Simulation summary

r2SCANh gives Lu₃AuSiS₇ (P6₃, hexagonal) a formation energy of -1.62 eV/atom.